First-principles data

At the DFT-PBEsol level, a sheet of W2MoReSeS7 shows a net spin moment of 0.06 μB/atom.
At the AM05 level, substitutional N on the O site ($\mathrm{N_{O}}$) (next to 1 Co and 3 Cr) in CoMgCr$_4$O$_8$ (No. 216) (doped with 6.25% nitrogen) (remark: not the ground state; doubtful: the moment doesn't fit the electron count, so bands are partly filled on this k-mesh) shows a theoretical E$_{LUMO}$ − E$_{HOMO}$ of 0.000 eV.